amorphous phase of MgAl2O4, one Ar atom, at one cell's bottleneck, in a ring of 4 Al, 1 Mg and 5 O atoms, centred 1.57 Å from the nearest atom of the undisturbed glass, closest contact Ar to O 2.48 Å
functional: r2SCAN+rVV10
remark: a learned potential made the glass; bonds of the glass change; a lower path may be missing
length of the hop over the barrier: 2.9 Å
largest net move of an atom of the glass in the hop over the barrier: 1.4 Å
barrier of that single hop from its shallower side (at coarser settings): 0.18 eV
barrier of that single hop from its deeper side (at coarser settings): 2.29 eV